Computed values

With HSE06, we obtain for In3GaP3As (space group Pm) (at p = 2 GPa) a distance from As to its farthest first-shell neighbor of 2.612 Å and a ΔV/V_0 of -2.670 %. Calculations on Ga2AlP2As (space group Imm2) with r2SCAN yield a distance from As to its farthest first-shell neighbor of 2.451 Å. Calculations on Be2Sn2P3As (space group C2) (-2.4% (001) biaxial strain) with r2SCAN yield a distance from As to its farthest first-shell neighbor of 2.262 Å and an ε_⊥ (normal to the (001) plane) of 1.567 %. With r2SCAN, we obtain for the barium tungsten arsenide BaWAs3 (space group C2/m) (at p = 4.5 GPa) (remark: doubtful: two programs disagree under PBEsol) a distance from As to its farthest first-shell neighbor of 2.544 Å. With HSE06, we obtain for B2PAs (space group Pmc2_1) (+2.4% (001) biaxial strain) a distance from As to its farthest first-shell neighbor of 2.104 Å and an ε_⊥ (normal to the (001) plane) of -0.245 %. With rVV10, we obtain for AsF4 (space group P1) (at p = 1.5 GPa) a distance from As to its farthest first-shell neighbor of 2.035 Å and a ΔV/V_0 of -8.607 %. Calculations on Sr4Au4As3P (space group Imm2) (-1% (001) biaxial strain) with HSE06 yield a distance from As to its farthest first-shell neighbor of 2.509 Å and an ε_⊥ (normal to the (001) plane) of 0.589 %. With r2SCAN, we obtain for Al5P3As2 (space group Imm2) (at p = 2 GPa) a distance from As to its farthest first-shell neighbor of 2.433 Å and a ΔV/V_0 of -2.220 %. With r2SCAN, we obtain for Ga3AlN3As (space group Pm) (+1.2% (001) biaxial strain) a distance from As to its farthest first-shell neighbor of 2.357 Å and an ε_⊥ (normal to the (001) plane) of -0.826 %. Calculations on Sr3Al2As3P (space group C2) (uniaxial strain ε = -1.2% along [100]) with HSE06 yield a distance from As to its farthest first-shell neighbor of 2.527 Å and an average strain perpendicular to the loading direction of 0.323 %. Calculations on Al3NPAs (space group Imm2) (at p = 10 GPa) with r2SCAN yield a distance from As to its farthest first-shell neighbor of 2.335 Å and a ΔV/V_0 of -7.810 %. With r2SCAN, we obtain for InAl2GaAsBi3 (space group Pm) (at p = 3 GPa) a distance from As to its farthest first-shell neighbor of 2.633 Å and a ΔV/V_0 of -5.496 %. Calculations on RbK3Zn2As2H2 (space group Pm) (uniaxial strain ε = -3.6% along [001]) with r2SCAN yield a distance from As to its farthest first-shell neighbor of 2.416 Å and an average strain perpendicular to the loading direction of 0.766 %. Calculations on marcasite-type RuAs2 (space group Pnnm) with r2SCAN yield a distance from As to its farthest first-shell neighbor of 2.488 Å. Calculations on the molybdenum arsenide MoAs2 (space group C2/m) (-0.8% (001) biaxial strain) with r2SCAN yield a distance from As to its farthest first-shell neighbor of 2.926 Å and an ε_⊥ (normal to the (001) plane) of 0.498 %. Calculations on Cs2Al2As2S (space group C2/m) (at p = 2 GPa) with HSE06 yield a distance from As to its farthest first-shell neighbor of 2.491 Å and a ΔV/V_0 of -6.235 %. With HSE06, we obtain for InGa3As4 (space group Pmm2) a distance from As to its farthest first-shell neighbor of 2.622 Å. With r2SCAN, we obtain for InAl2GaAs2Sb2 (space group Pm) (+0.75% biaxial strain in the (010) plane) a distance from As to its farthest first-shell neighbor of 2.633 Å and an ε_⊥ (normal to the (010) plane) of -0.460 %. Calculations on the zinc arsenide ZnAs (space group Pbca) (uniaxial strain ε = -2.4% along [010]) with r2SCAN yield a distance from As to its farthest first-shell neighbor of 2.671 Å and an average strain perpendicular to the loading direction of 0.637 %. With r2SCAN, we obtain for MgCdGe2P3As (space group P1) a distance from As to its farthest first-shell neighbor of 2.646 Å. Calculations on B5N3PAs (space group Imm2) (+4.5% (100) biaxial strain) with r2SCAN yield a distance from As to its farthest first-shell neighbor of 2.030 Å and an ε_⊥ (normal to the (100) plane) of -1.254 %. Calculations on Al2In2PAs3 (space group C2/m) (+2.4% (001) biaxial strain) with PBEsol yield a distance from As to its farthest first-shell neighbor of 2.916 Å and an ε_⊥ (normal to the (001) plane) of -1.753 %. Calculations on GaAlAsSb (space group Pmm2) (at 1.5 GPa) with r2SCAN yield a distance from As to its farthest first-shell neighbor of 2.489 Å and a ΔV/V_0 of -2.236 %. Calculations on GaAl3PAs3 (space group Amm2) (+1.5% biaxial strain in the (001) plane) with r2SCAN yield a distance from As to its farthest first-shell neighbor of 2.478 Å and an ε_⊥ (normal to the (001) plane) of -1.413 %.